First-principles data

With r2SCAN, we obtain for a near-interface N-Si2 dangling bond in the Si<sub>2</sub>N<sub>2</sub>O/Si(001) system (0.9 Å into the amorphous Si2N2O from interface 1, total charge 0, reaction: N-H → bare N + H in a nearby bond) (remark: one path at one site in one model; the bonds that change differ from those named; not checked against measurements) an energy of the initial state relative to the neutral passivated site alone of 0.28 eV, an energy of the transition state relative to the neutral passivated site alone of 2.72 eV and an energy of the final state relative to the neutral passivated site alone of 0.82 eV.